First-principles data

Compound  Symmetry  Theory  Volume [Å3/atom]
Na2LiNiH6  Fm-3m  GGA-PBE  9.1
Sr4MnSnO8  P4/mmm  r2SCAN+U  13.9